{"formula": "LaEuV2O8", "sg": "I-4m2", "xc": "PBEsol", "atomic volume [Å3/atom]": 14}
{"formula": "ordered AlP0.25As0.5Sb0.25", "sg": "#156", "xc": "r2SCAN", "atomic volume [Å3/atom]": 24}